Formula	System	Functional	Remark	EB(Co 2p3/2) − EB(substrate Co 2p3/2) [eV]
clean (0001) surface of cobalt	surface Co atom (bonded to 9 Co, and to I of the adsorbate; level with the adsorbate-free surface's top heavy atom; one of 3 alike) beside reacted HI (split into I (on Co) and H (on Co)), coverage 1.19 per nm²	RPBE ΔSCF on r2SCAN+rVV10 geometries	its lab check passed, but had no case like this; other products may be lower; about the mean of a spin-split line	-0.19